{"compound": "trigonal CoZnOTe", "space_group": "P3m1, trigonal", "method": "DFT-PBEsol", "lattice constant a [Å]": 3.493, "lattice constant c [Å]": 6.467, "density [g/cm³]": 6.511, "mean distance to the nearest neighbour [Å]": 2.098, "mean distance from Te to its 4 nearest neighbours [Å]": 2.605}